DFT results

r2SCAN ΔSCF on r2SCAN+rVV10 geometries gives a Si atom (in C4H15HfN2O3Si; bonded to H, O and 2 N) of the adsorbed product of the step Hf-O-H* + SiH(NMe2)3 → Hf-O-SiH(NMe2)2* + HNMe2 (earlier: HfCl4 binds at O-H and loses Cl as HCl, then H2O replaces the grafted group's Cl with OH, releasing HCl (three times)) on α-cristobalite SiO2(101) with 4.9 single silanols per nm² (coverage 0.61 per nm²) (remark: its lab check passed, but had no case like this; the product may have lower forms) a core-level Si 2p3/2 binding energy (from the vacuum level of the adsorbate-free surface, calibrated to one measured line) of 107.15 eV, a core-level Si 2p3/2 binding-energy shift (relative to the substrate's own line) of -1.49 eV, an initial-state part of the Si 2p3/2 shift (relative to the substrate's own line) of -1.16 eV and a final-state (screening) part of the Si 2p3/2 shift (relative to the substrate's own line) of -0.33 eV.